Calculations on Sb incorporated on the Bi sublattice (Sb_Bi) (3-fold site) in Bi2AsS2 (C2/m) (x_Sb = 8.33%) with HSE06 yield an a-axis lattice constant of 10.95 Å, a lattice parameter b of 4.051 Å, a c-axis lattice parameter of 12.86 Å, an average nearest-neighbor distance at the 3-coordinate dopant site of 2.617 Å and a lattice volume change on a per-atom basis of -0.177 %. With PBEsol, we obtain for MnGaSi (I4/mmm) a DOS within ~0.4 eV of EF of 0.661 states/eV per atom. With HSE06, we obtain for TlInBr3 (R3) a calculated widest gap in the density of states around EF of 2.329 eV and a calculated energy of the lowest unoccupied state relative to the highest occupied state of 2.329 eV. Calculations on neutral antisite I on the Hg sublattice (I_Hg) in KHgC2N2I (Cmcm) (supercell of 28 atoms) with HSE06 (remark: doubtful: a missing or small moment may come from starting with too little spin, or none) yield a calculated widest gap in the density of states around EF of 3.696 eV, a net magnetic moment of the simulation cell (spin only) of 0.000 μ_B and a highest spin magnetic moment among all atomic sites of 0.000 μ_B. With PBEsol, we obtain for the (11-20) surface of YAlCO (P63mc) (d_slab = 3.4 Å) a valence band maximum below the vacuum level of 3.67 eV. Calculations on the (10-10) surface of Ti5Si (R32) (d_slab = 7.2 Å) with PBEsol yield a specific surface energy of 2.21 J/m^2. With HSE06, we obtain for a neutral Pd vacancy (site 4 of 5) in ScNbPd14 (P4/mmm) (32-atom cell, from the pure elements) (remark: doubtful: it includes the strain energy of another functional's geometry) a ΔEf of 1.55 eV. Calculations on a two-dimensional crystal of Nb2CSTe (P3m1) (1-layer slab) with HSE06+D3(BJ) (remark: doubtful: it includes the strain energy of another functional's geometry) yield an E_form of -0.77 eV per atom. Calculations on the (010) surface of MgLa2Co2 (Immm) (d_slab = 11.4 Å) with HSE06 yield a work function φ of 3.17 eV. With Hartree-Fock, we obtain for Cd substituting for Li in LiMgN (F-43m) (1 in 16) (remark: doubtful) a net magnetic moment of the simulation cell (spin only) of 0.000 μ_B and a highest spin magnetic moment among all atomic sites of 0.000 μ_B. With rVV10, we obtain for a neutral Pb vacancy (site 1 of 3) in Pb4SSe3 (Pmm2) (32-atom cell, from the pure elements) a ΔEf of 2.67 eV. Calculations on neutral interstitial Po (Po_i) in SrPtPoO6 (P312) (27-atom simulation cell, with respect to the elemental phases) with BEEF-vdW yield a ΔEf of 1.74 eV. Calculations on VH4O2I2 (C2/m) with PBEsol yield a highest zone-center phonon frequency of the computed cell of 3408 1/cm and a highest spin magnetic moment among all atomic sites of 2.598 μ_B. Calculations on a two-dimensional crystal of MgPSe3 (R-3) (1-layer slab) with MVS yield a conduction-band effective mass of 0.44 m_e. With PBEsol, we obtain for Pb5S2SeTe2 (Imm2) (remark: doubtful: the gap is so narrow that the bands may be inverted) a conduction-band effective mass of 0.12 m_e. Calculations on CsScCdCl6 (P312) with HSE06 yield an a-axis lattice constant of 6.761 Å and a c-axis lattice parameter of 7.754 Å.